According to PBE, YLuO3 in R32 ((11-20) in-plane biaxial strain of -2%) has a (11-20) out-of-plane strain of 1.632 %. At the LDA level, KScO2 in I41/amd (remark: doubtful) shows a hole effective mass mh* harmonically averaged over directions of 2.046 m₀. According to revPBE, BiRuO3 in Pm-3m has a near-Fermi-level density of states (DOS, window half-width ≈ 0.2 eV) of 0.706 states/eV per atom, an electron spin polarization in an energy window around EF of -47.58 % and a maximum site-projected spin moment of 0.590 Bohr magnetons. According to revTPSS, Hf2CoNiSi2 in R3m (+1% [0001] uniaxial strain) has a net magnetization of 0.15 Bohr magnetons per atom. At the HSEsol level, a sheet of ordered Sn0.5Ge0.5Bi2Te4 (uniaxially strained in-plane by +2%, normal to a shortest lattice vector, remaining dimensions unchanged) (remark: doubtful) shows an electron affinity (EA) of 5.12 eV. According to PBE, MnAl6 in Cmcm has a maximum first-shell Al–neighbour separation r_max of 2.980 Å. According to MACE-MPA-0 (machine-learned potential), RbBiO2 in R-3m has a lowest zone-center optical phonon frequency (negative if imaginary) of -80.94 cm⁻¹. At the PET-OMAD-S (machine-learned potential) level, SrHfO3 in P4/mbm ((110) in-plane biaxial strain of -3%) (remark: without LO-TO splitting) shows an ω_max(Γ) of 827 cm⁻¹. According to PBEsol, Ti2N2O in Cmc21 (+0.5% [100] uniaxial strain) (remark: doubtful: the k-points may have missed a band edge, or a crossing of bands) has a conduction-band effective mass of 0.92 m₀. At the PBE level, B2 AlRu shows a bulk modulus K of 204 GPa. When it is measured, the bulk modulus is 208 GPa. According to PBEsol, ordered In0.25Ga0.25Al0.5N in P-42m (remark: without LO-TO splitting) has an ω_max(Γ) of 670 cm⁻¹. According to PBE, Zn2SnSe2Te in P3m1 (at 1.5 GPa) (remark: doubtful) has a volume per atom of 26.4 Å^3/atom. According to AM05, PbLaFe2O6 in R32 has a net magnetization of 0.64 Bohr magnetons per atom. At the LDA level, Nb6Zn7 in R-3m ((0001) in-plane biaxial strain of -4.5%) shows a unit-cell parameter a of 4.748 Å, a unit-cell parameter c of 27.83 Å, a density of 9.307 g/cc, a mean nearest-neighbor separation of 2.501 Å, a smallest first-neighbour distance of zinc of 2.347 Å and a maximum first-shell Zn–neighbour separation r_max of 2.969 Å. According to r2SCAN, PtNi7Ge2Si6 in Pm has a near-Fermi-level density of states (DOS, window half-width ≈ 0.4 eV) of 0.267 states/eV per atom. At the PET-OMat-S (machine-learned potential) level, Zr2SnPtS8 in C2/c shows a ΔEf of -0.90 eV atom⁻¹. At the r2SCAN+rVV10 level, HfTaC2 in P-4m2 ((100) in-plane biaxial strain of +2%) shows a theoretical band gap Eg of 0.00 eV. According to rigid-ion Morse (force field), Sr2ZrSnO6 in I4/m (remark: doubtful) has a total-energy difference E − E_Pmm2 of -12.60 meV per atom. According to MACE-MPA-0 (machine-learned potential), CuIn2GeO6 in P-6m2 (remark: without LO-TO splitting) has an ω_max(Γ) of 688 cm⁻¹. At the PET-OMat-S (machine-learned potential) level, ordered RuGe0.75Si0.25 in R3 shows a ΔEf of -0.33 eV atom⁻¹. At the HSE06 level, Al2NP in R3m (+1% uniaxial strain along [1-100], other dimensions held) shows a theoretical Eg (direct) of 0.278 eV. According to r2SCAN, ordered ZnS0.375Se0.625 in R3m has a volume per atom of 21.5 Å^3/atom. At the PBEsol level, a sheet of Al2Te3 shows a mean nearest-neighbor separation of 2.738 Å, a vertical height h between the lowest and highest atoms of 6.585 Å, a unit-cell parameter a of 3.952 Å and an Al-site bond length averaged over the 6 nearest neighbours of 2.820 Å. According to PBEsol, Nb2SiS in Imm2 has a density of 6.470 g/cc, a mean nearest-neighbor separation of 2.512 Å, a unit-cell parameter a of 3.259 Å, a lattice parameter b of 3.433 Å, a unit-cell parameter c of 11.29 Å and a Si-site bond length averaged over the 6 nearest neighbours of 2.561 Å.